{"compound": "WZnAl2", "space_group": "I-4m2, no. 119", "system": "+2% (001) biaxial strain", "method": "PET-OMat-S (machine-learned potential)", "lowest zone-center optical phonon frequency (negative if imaginary) [1/cm]": 133.8}
{"compound": "CdMg3SeTe3", "space_group": "P3m1, no. 156", "method": "r2SCAN meta-GGA", "lowest zone-center optical phonon frequency (negative if imaginary) [1/cm]": 27.59}
{"compound": "WN2", "space_group": "P-6m2, no. 187", "system": "-2.4% (10-10) biaxial strain", "method": "DFT (PBEsol)", "lowest zone-center optical phonon frequency (negative if imaginary) [1/cm]": 585.6, "average electronic part of the relative permittivity": 13.25, "directionally averaged long-wavelength refractive index": 3.640}
{"compound": "SrPd2In", "space_group": "P63/mmc, no. 194", "system": "uniaxial [11-20] strain of +1%", "method": "r2SCAN meta-GGA", "lowest zone-center optical phonon frequency (negative if imaginary) [1/cm]": 36.41}
{"compound": "NiAs-type PdTe", "system": "uniaxial [0001] strain of -1.5%", "method": "HISS", "lowest zone-center optical phonon frequency (negative if imaginary) [1/cm]": 75.20}
{"compound": "cubic CaF2", "system": "sheared by +1.12% between the [110] and [001] axes", "method": "DFT-LDA", "lowest zone-center optical phonon frequency (negative if imaginary) [1/cm]": 277.2}
{"compound": "InAl4P4Sb", "space_group": "R3m, no. 160", "system": "uniaxial [11-20] strain of +3%", "method": "DFT (PBEsol)", "lowest zone-center optical phonon frequency (negative if imaginary) [1/cm]": 38.66}
{"compound": "Tl3TaTe4", "space_group": "I-43m", "method": "PET-OMat-S (machine-learned potential)", "lowest zone-center optical phonon frequency (negative if imaginary) [1/cm]": 23.61}
{"compound": "PdNiP", "space_group": "P-62m, no. 189", "system": "in the unit cell of PdNiAs", "method": "DFT (PBEsol)", "lowest zone-center optical phonon frequency (negative if imaginary) [1/cm]": 54.27}
{"compound": "SrSi2-type BaSi2", "system": "(001) in-plane biaxial strain of +2.4%, no out-of-plane cell relaxation", "method": "PET-OMat-S (machine-learned potential)", "lowest zone-center optical phonon frequency (negative if imaginary) [1/cm]": 49.15}
{"compound": "AsSeCl", "space_group": "C2/m, no. 12", "system": "under 2 GPa pressure", "method": "r²SCAN+D3(BJ)", "lowest zone-center optical phonon frequency (negative if imaginary) [1/cm]": 62.58}
{"compound": "NbAs", "space_group": "I41md, no. 109", "system": "sheared by +3.6% between the [100] and [001] axes", "method": "DFT (PBEsol)", "lowest zone-center optical phonon frequency (negative if imaginary) [1/cm]": 149.5}
{"compound": "Ti3Cu2", "space_group": "I4/mmm, no. 139", "system": "in the unit cell of Zr3Cu2", "method": "DFT (PBEsol)", "lowest zone-center optical phonon frequency (negative if imaginary) [1/cm]": 108.8}
{"compound": "ScInSe2", "space_group": "P63/mmc, no. 194", "method": "HSE06 hybrid DFT", "lowest zone-center optical phonon frequency (negative if imaginary) [1/cm]": 36.02}
{"compound": "SrSeO4", "space_group": "I41/a, no. 88", "system": "-1.5% (001) biaxial strain", "method": "r2SCAN meta-GGA", "lowest zone-center optical phonon frequency (negative if imaginary) [1/cm]": 101.4, "average electronic part of the relative permittivity": 2.974, "directionally averaged long-wavelength refractive index": 1.725, "optical birefringence (extraordinary minus ordinary)": -0.013}
{"compound": "CrSiTe3", "space_group": "R-3", "system": "+2.4% uniaxial strain along [1-100]", "method": "rVV10", "lowest zone-center optical phonon frequency (negative if imaginary) [1/cm]": 74.91}